{"formula": "c-diindium trioxide", "case": "Fe substitutional on In, S6-symmetric In site, charge +1, 4 unpaired electrons", "xc": "DFT-PBEsol", "nearest-neighbor Fe–O distance (2 O atoms) [Å]": 1.89, "Fe–O stretching force constant for the 2 nearest O neighbors [eV/Å²]": 4.6, "distance from Fe to each of its 3rd to 4th closest O neighbors [Å]": 1.92, "Fe–O stretching force constant for the 3rd to 4th nearest O atoms [eV/Å²]": 3.8, "Fe–O distance (5th to 6th nearest O atoms) [Å]": 2.17, "bond-stretching force constant k between Fe and its 5th through 6th closest O atoms [eV/Å²]": -0.4}
{"formula": "rutile SnO2", "sg": "P42/mnm", "case": "interstitial Fe, charge +2, 4 unpaired electrons", "xc": "DFT-r2SCAN", "nearest-neighbor Fe–O distance (2 O atoms) [Å]": 1.90, "Fe–O stretching force constant for the 2 nearest O neighbors [eV/Å²]": 12.7, "distance from Fe to each of its 3rd to 6th closest O neighbors [Å]": 2.21, "Fe–O stretching force constant for the 3rd to 6th nearest O atoms [eV/Å²]": 2.1, "nearest-neighbor Fe–Sn distance (2 Sn atoms) [Å]": 2.64, "Fe–Sn stretching force constant for the 2 nearest Sn neighbors [eV/Å²]": 6.1}